Computed values

Compound & Case & Method & Remark & O 1s core-level binding energy (CLBE, from the surface's pre-adsorption vacuum level, aligned to one measured peak) [eV] & ΔEB(O 1s) relative to the substrate line [eV] & Final-state (screening) contribution to the O 1s binding energy shift from the substrate line [eV] \\
\hline
hydroxyl-terminated monoclinic HfO2 (-111) (terminal OH: 2.3 nm⁻², bridging OH: 2.3 nm⁻², H2O: 2.3 nm⁻²) & O atom (bonded to Ru; accepting an H bond from O) of intact adsorbed RuO4, adsorbate coverage of 0.76 per nm² & r2SCAN ΔSCF on r2SCAN+rVV10 geometries & its lab check passed, but had no case like this; a bond of the surface opens; less sure, as electrons probably drifted into a level that the hole pulls down & 535.39 & 0.66 & -1.21 \\